Computed values

r²SCAN on HSE06 geometries predicts that a Ti–Si defect pair (Ti_Al–Si_Al) in Al1 N1 (charge 0, spin 1, about C1 symmetry, nucleus: N with 3 Al at 1.84 to 1.85 Å and 1 Ti at 2.18 Å, 2.18 Å from the atom with the most spin) has a C_Q(¹⁴N) of -0.23 MHz and a Voronoi spin population of the atom of 0.039 electrons. r²SCAN on HSE06 geometries predicts that a Mg–C defect pair (Mg_B–C_N) in h-BN (at the measured lattice, charge +1, spin 1/2, about Cs symmetry, nucleus: N with 2 B at 1.44 Å and 1 Mg at 2.01 Å, with the most spin, mean of 2 alike) has a C_Q(¹⁴N) of 2.43 MHz and a Voronoi spin population of the atom of 0.458 electrons. r²SCAN on HSE06 geometries predicts that a Hg-on-Si substitution in beta-Si3N4 in P63/m (charge -1, spin 1/2, about Cs symmetry, nucleus: N with 2 Si at 1.66 Å and 1 Hg at 2.07 Å, 3.19 Å from the atom with the most spin) has a C_Q(¹⁴N) of -2.16 MHz and a Voronoi spin population of the atom of 0.102 electrons. PBEsol on HSE06 geometries gives a Mn-on-Si substitution in sinoite (Si2N2O) (charge +1, spin 1, about C1 symmetry, nucleus: N with 1 Mn at 1.76 Å and 2 Si at 1.76 Å, 1.76 Å from the atom with the most spin, the higher in isotropic coupling's size of 2 such) (remark: the sign means little, as η is near 1) a C_Q(¹⁴N) of 1.23 MHz. r²SCAN on HSE06 geometries predicts that a P–Fe defect pair (P_N–Fe_Ga) in Ga1 N1 (charge 0, spin 5/2, about C3v symmetry, nucleus: N with 3 Ga at 1.94 Å and 1 Fe at 1.95 Å, 1.95 Å from the atom with the most spin, mean of 3 alike) has a C_Q(¹⁴N) of -1.15 MHz and a Voronoi spin population of the atom of 0.184 electrons.